Calculated properties

ScZr2GaC (space group P4/mmm)
functional: DFT (r2SCAN)
bare plasma frequency ωpl: 3.73 eV
RMS Fermi velocity: 4.73 ×10⁵ m/s
resistivity–mean free path product (ρλ): 16.8 ×10⁻¹⁶ Ω m²
minimum plasma frequency: 3.64 eV
largest principal value of ωp: 3.91 eV
resistivity scaling figure of merit ρλ for the best axis: 15.2 ×10⁻¹⁶ Ω m²

La2Rh3Ir2B4 (space group Fmmm)
functional: DFT (r2SCAN)
bare plasma frequency ωpl: 2.60 eV
RMS Fermi velocity: 3.56 ×10⁵ m/s
resistivity–mean free path product (ρλ): 27.9 ×10⁻¹⁶ Ω m²
minimum plasma frequency: 1.82 eV
largest principal value of ωp: 3.66 eV
resistivity scaling figure of merit ρλ for the best axis: 15.5 ×10⁻¹⁶ Ω m²

La2Cu2Al (space group C2/c)
functional: DFT (r2SCAN)
bare plasma frequency ωpl: 2.71 eV
RMS Fermi velocity: 3.10 ×10⁵ m/s
resistivity–mean free path product (ρλ): 22.2 ×10⁻¹⁶ Ω m²
minimum plasma frequency: 2.44 eV
largest principal value of ωp: 3.16 eV
resistivity scaling figure of merit ρλ for the best axis: 16.9 ×10⁻¹⁶ Ω m²

YAu3Si2 (space group C2/m)
functional: DFT (r2SCAN)
bare plasma frequency ωpl: 3.73 eV
RMS Fermi velocity: 5.54 ×10⁵ m/s
resistivity–mean free path product (ρλ): 21.5 ×10⁻¹⁶ Ω m²
minimum plasma frequency: 2.98 eV
largest principal value of ωp: 4.76 eV
resistivity scaling figure of merit ρλ for the best axis: 14.4 ×10⁻¹⁶ Ω m²

MgZr2C (space group R-3m)
functional: DFT (r2SCAN)
bare plasma frequency ωpl: 3.09 eV
RMS Fermi velocity: 4.52 ×10⁵ m/s
resistivity–mean free path product (ρλ): 25.2 ×10⁻¹⁶ Ω m²
minimum plasma frequency: 2.42 eV
largest principal value of ωp: 3.38 eV
resistivity scaling figure of merit ρλ for the best axis: 21.2 ×10⁻¹⁶ Ω m²

Ca2Ni3Si5 (space group Ibam)
functional: DFT (r2SCAN)
bare plasma frequency ωpl: 3.65 eV
RMS Fermi velocity: 4.81 ×10⁵ m/s
resistivity–mean free path product (ρλ): 18.9 ×10⁻¹⁶ Ω m²
minimum plasma frequency: 3.28 eV
largest principal value of ωp: 3.92 eV
resistivity scaling figure of merit ρλ for the best axis: 17.2 ×10⁻¹⁶ Ω m²

Ba4AgTe3 (space group Pmmm)
functional: r2SCAN+rVV10
bare plasma frequency ωpl: 1.71 eV
RMS Fermi velocity: 2.56 ×10⁵ m/s
resistivity–mean free path product (ρλ): 45.9 ×10⁻¹⁶ Ω m²
minimum plasma frequency: 1.43 eV
largest principal value of ωp: 2.17 eV
resistivity scaling figure of merit ρλ for the best axis: 29.1 ×10⁻¹⁶ Ω m²

Sr2Ni3 (space group Cmce)
functional: DFT (r2SCAN)
bare plasma frequency ωpl: 2.48 eV
RMS Fermi velocity: 3.07 ×10⁵ m/s
resistivity–mean free path product (ρλ): 26.3 ×10⁻¹⁶ Ω m²
minimum plasma frequency: 1.75 eV
largest principal value of ωp: 3.06 eV
resistivity scaling figure of merit ρλ for the best axis: 18.4 ×10⁻¹⁶ Ω m²

Au3Sn2 (space group P-3m1)
functional: DFT (r2SCAN)
bare plasma frequency ωpl: 6.78 eV
RMS Fermi velocity: 11.1 ×10⁵ m/s
resistivity–mean free path product (ρλ): 12.2 ×10⁻¹⁶ Ω m²
minimum plasma frequency: 6.66 eV
largest principal value of ωp: 7.00 eV
resistivity scaling figure of merit ρλ for the best axis: 11.8 ×10⁻¹⁶ Ω m²

Y2Ni2Cu (space group C2/c)
functional: DFT (r2SCAN)
bare plasma frequency ωpl: 2.81 eV
RMS Fermi velocity: 2.79 ×10⁵ m/s
resistivity–mean free path product (ρλ): 19.0 ×10⁻¹⁶ Ω m²
minimum plasma frequency: 2.25 eV
largest principal value of ωp: 3.58 eV
resistivity scaling figure of merit ρλ for the best axis: 12.4 ×10⁻¹⁶ Ω m²

Sc3Mn3Al7Si5 (space group P63/mmc)
functional: DFT (r2SCAN)
bare plasma frequency ωpl: 1.37 eV
RMS Fermi velocity: 3.07 ×10⁵ m/s
resistivity–mean free path product (ρλ): 87.3 ×10⁻¹⁶ Ω m²
minimum plasma frequency: 1.25 eV
largest principal value of ωp: 1.42 eV
resistivity scaling figure of merit ρλ for the best axis: 85.2 ×10⁻¹⁶ Ω m²

Ca5Sb2 (space group C2/c)
functional: r2SCAN+rVV10
bare plasma frequency ωpl: 1.03 eV
RMS Fermi velocity: 1.80 ×10⁵ m/s
resistivity–mean free path product (ρλ): 92.6 ×10⁻¹⁶ Ω m²
minimum plasma frequency: 0.99 eV
largest principal value of ωp: 1.08 eV
resistivity scaling figure of merit ρλ for the best axis: 84.9 ×10⁻¹⁶ Ω m²